First-principles data

| formula | symmetry | functional | result |
|---|---|---|---|
| tetragonal ordered Ga₀.₈Al₀.₂P₀.₂As₀.₈ | I4̄m2 | MACE-MPA-0 (machine-learned potential) | Voigt–Reuss–Hill shear modulus 36.91 GPa; isotropic Young's modulus in the Voigt–Reuss–Hill (VRH) scheme 94.65 GPa; second-order elastic constant C11 130.6 GPa; second-order elastic constant C12 32.42 GPa; second-order elastic constant C13 56.26 GPa; second-order elastic constant C33 100.5 GPa |
| rhombohedral ordered InAl₀.₅Ga₀.₅S₃ | R3 | PET-MAD-S 1.6+D3(BJ) (machine-learned potential) | Voigt–Reuss–Hill shear modulus 32.97 GPa; isotropic Young's modulus in the Voigt–Reuss–Hill (VRH) scheme 88.43 GPa; ω_max(Γ) of the simulation cell 377.7 1/cm; mixing energy relative to InGaS₃ and InAlS₃ in the R32 structure -0.095 meV/atom; ν_VRH 0.341; v_L (polycrystal) 5.584 km/s |
| cubic ordered AlAs₀.₇₅P₀.₂₅ | P4̄3m | GFN1-xTB (tight binding) | Voigt–Reuss–Hill shear modulus 30.47 GPa; isotropic Young's modulus in the Voigt–Reuss–Hill (VRH) scheme 79.72 GPa; ω_max(Γ) of the simulation cell 386.7 1/cm; mixing energy relative to AlAs and AlP in the F4̄3m structure -20.06 meV/atom; ν_VRH 0.308; empirical Vickers hardness estimate 4.601 GPa |
| 1T-hafnium diselenide | P3̄m1 | PBE+D3(BJ) | Voigt–Reuss–Hill shear modulus 26.83 GPa; isotropic Young's modulus in the Voigt–Reuss–Hill (VRH) scheme 64.52 GPa; second-order elastic constant C11 119.1 GPa; second-order elastic constant C12 22.87 GPa; second-order elastic constant C13 8.59 GPa; second-order elastic constant C33 45.65 GPa |